Calculated properties

Calculations on the etch step (*O)SiF3 + COF2(g) → *OCOF + SiF4(g) (COF2 breaking the last Si-O back bond; once the site has reacted with 2 HF) on α-cristobalite SiO2(101) with a surface fluorine density of 4.9 nm⁻² (A_cell = 1.63 nm²) with rev-vdW-DF2//r2SCAN+rVV10 (remark: r2SCAN+rVV10 missed its lab check on barriers) yield an E(TS) − E(adsorbed reactants) of 2.08 eV, a ΔE‡ measured from the separated reactants of 1.72 eV and an E_a,rev (from adsorbed products) of 2.05 eV.
With ωB97M-V//r2SCAN+rVV10, we obtain for the etch step (*Si)3SiH + HF(g) + HF(g) → (*Si)3SiF + HF(g) + H2(g) (HF replacing H, with a second HF as the proton's relay) on Si(111) with every top Si atom bearing a single H (1.15 nm² slab cell) (remark: r2SCAN+rVV10 missed its lab check on barriers) a forward activation barrier starting from the adsorbed reactant of 1.55 eV, an energy of the TS referenced to the separated reactants of 1.11 eV and a reverse activation barrier relative to the adsorbed products of 2.36 eV.